| crystal | space group | case | functional | remark | result |
|---|---|---|---|---|---|
| TiSn2SiO8 | P3m1 | - | optB88-vdW | - | hole eff. mass (directional harmonic avg.) 2.777 m₀ |
| CoCrS2Br2 | - | neutral Co vacancy in a sheet, 36-atom cell | DFT (PBE) | doubtful | total magnetic moment per cell 14.33 μB |